Within r²SCAN, Rh interstitial in hydrogenated amorphous silicon nitride (a-SiN:H, 20 at.% H) (charge +3, Fermi level at mid-gap, mean over cells' lowest sites) (remark: not checked against measurements; the glass is a bond-switching model; the glass settled further in some cells; the guest binds to a flaw of the glass in some cells) is found to have an incorporation energy with respect to bulk Rh of 6.57 eV and an E_sol vs. isolated Rh atom of 1.16 eV. Within PBEsol on r²SCAN geometries, a Co dopant on a Ta site in TaSi₂ (space group P6₂22) (rich limits set by the pure elements or spontaneous vacancies, ignoring other compounds) (remark: not checked against measurements) is found to have a defect formation energy of dissolved Co, Ta-rich chemical potentials, bulk Co reference of 1.88 eV and a defect formation energy of dissolved Co, Si-rich chemical potentials, bulk Co reference of 0.14 eV. One HCl molecule in low-k organosilicate glass (SiCOH) with a 2:3 CH3:Si ratio (Si₂₇C₁₈O₄₅H₅₄ supercell) (at one cell's lowest site, centred 2.93 Å from the nearest atom of the undisturbed glass, closest contact H to O 1.85 Å) was studied in r²SCAN+rVV10 (remark: not checked against measurements; the glass is a bond-switching model), where its binding energy of the dissolved species in the host (free gas as zero, negative if bound) equals -0.44 eV and its vibrational zero-point contribution to the solution energy E_sol equals 0.05 eV. Within rev-vdW-DF2 on r²SCAN+rVV10 geometries, one N2 molecule in hydrogenated amorphous silicon nitride (SiN:H) with 20% H (modelled as Si44N62H26) (at one cell's lowest site, centred 3.15 Å from the nearest atom of the undisturbed glass, closest contact N to H 2.59 Å) (remark: not checked against measurements; the glass is a bond-switching model; for the intact gas, which may also react with the glass) is found to have a binding energy of the dissolved species in the host (free gas as zero, negative if bound) of -0.39 eV. Within DD-PBE0 on r²SCAN geometries, an added Cu atom in a-LaAlO₃ (charge -1, Fermi level at mid-gap, mean over cells' lowest sites) (remark: not checked against measurements; a learned potential made the glass) is found to have an E_sol vs. isolated Cu atom of 0.52 eV. Within r²SCAN on r²SCAN+rVV10 geometries, one CO molecule in amorphous phosphosilicate with a 1:8 phosphorus-to-silicon atom ratio (represented by Si₃₂P₄O₇₄) (at one cell's lowest site, centred 2.93 Å from the nearest atom of the undisturbed glass, closest contact C to O 2.82 Å) (remark: not checked against measurements; the glass is a bond-switching model) is found to have a binding energy of the dissolved species in the host (free gas as zero, negative if bound) of -0.04 eV. an extra Mo atom in hydrogenated amorphous silicon nitride (SiN:H) with 20% H (charge +2, Fermi level at mid-gap, mean over cells' lowest sites) was studied in PBEsol on r²SCAN geometries (remark: not checked against measurements; the glass is a bond-switching model; the glass settled further in some cells; this method may prefer other sites), where its incorporation energy with respect to bulk Mo equals 4.31 eV and its E_sol vs. isolated Mo atom equals -2.80 eV. The V_Si–C complex in TiSi (space group Pnma) (C next to 7 Ti and 2 Si, including the vacancy's formation, C taken from CH4 with release of H2, removed Si referred to the pure element) was studied in r²SCAN (remark: not checked against measurements), where its energy of solution ΔE_sol (ZPE not included) equals 3.38 eV and its zero-point-corrected energy of solution ΔE_sol equals 2.76 eV.